Calculated properties

Sc4PbC2S (space group P-6m2) by r2SCAN => reflectivity at 450 nm 40 %, reflectivity at 550 nm 45 %, reflectivity at 633 nm 47 %, reflectivity at 650 nm 47 %
Hf6Ru7Ga16 (space group Fm-3m, cubic) by r2SCAN => reflectivity at 450 nm 42 %, reflectivity at 550 nm 52 %, reflectivity at 633 nm 55 %, reflectivity at 650 nm 56 %
LiHfAl6 (space group P4/mmm, tetragonal) by r2SCAN => reflectivity at 450 nm 69 %, reflectivity at 550 nm 64 %, reflectivity at 633 nm 59 %, reflectivity at 650 nm 59 %
Ta5Nb4Rh (space group P4/mmm, tetragonal) by r2SCAN => reflectivity at 450 nm 49 %, reflectivity at 550 nm 56 %, reflectivity at 633 nm 65 %, reflectivity at 650 nm 67 %
Hf3ZnO (space group Cmcm) by r2SCAN => reflectivity at 450 nm 47 %, reflectivity at 550 nm 47 %, reflectivity at 633 nm 48 %, reflectivity at 650 nm 49 %
DyCoGa5 (space group P4/mmm, tetragonal) by r2SCAN => reflectivity at 450 nm 61 %, reflectivity at 550 nm 53 %, reflectivity at 633 nm 51 %, reflectivity at 650 nm 52 %
ScTaAg (space group P4/nmm) by r2SCAN => reflectivity at 450 nm 51 %, reflectivity at 550 nm 52 %, reflectivity at 633 nm 52 %, reflectivity at 650 nm 53 %
ZrPd2Zn (space group Pmmn) by r2SCAN => reflectivity at 450 nm 49 %, reflectivity at 550 nm 51 %, reflectivity at 633 nm 52 %, reflectivity at 650 nm 52 %
Ho2ReC2 (space group Pnma, orthorhombic) by r2SCAN => reflectivity at 450 nm 43 %, reflectivity at 550 nm 42 %, reflectivity at 633 nm 43 %, reflectivity at 650 nm 43 %
Cs4AgAu3 (space group Pmm2, orthorhombic) by r2SCAN => reflectivity at 450 nm 31 %, reflectivity at 550 nm 29 %, reflectivity at 633 nm 28 %, reflectivity at 650 nm 28 %
PdAuGa3 (space group Immm, orthorhombic) by r2SCAN => reflectivity at 450 nm 67 %, reflectivity at 550 nm 72 %, reflectivity at 633 nm 72 %, reflectivity at 650 nm 72 %
Sr2AgAu6Ga (space group C2/m) by r2SCAN => reflectivity at 450 nm 59 %, reflectivity at 550 nm 63 %, reflectivity at 633 nm 63 %, reflectivity at 650 nm 63 %
Pd4Cu3Al (space group I4/mmm, tetragonal) by r2SCAN => reflectivity at 450 nm 52 %, reflectivity at 550 nm 60 %, reflectivity at 633 nm 64 %, reflectivity at 650 nm 65 %
Ag2Au9Ga4 (space group P-3m1, trigonal) by r2SCAN => reflectivity at 450 nm 64 %, reflectivity at 550 nm 73 %, reflectivity at 633 nm 81 %, reflectivity at 650 nm 82 %
SbTe (space group Imm2, orthorhombic) by r2SCAN+rVV10 => reflectivity at 450 nm 62 %, reflectivity at 550 nm 57 %, reflectivity at 633 nm 60 %, reflectivity at 650 nm 60 %